crystal & symmetry & case & functional & ionization potential [eV] \\
\hline
PdSnSe$_{4}$ & - & freestanding sheet & DFT-PBEsol & 5.58 \\
Rb2PdH4 & P42/mnm & (100) surface, 5.8 Å film & AM05 & 4.11 \\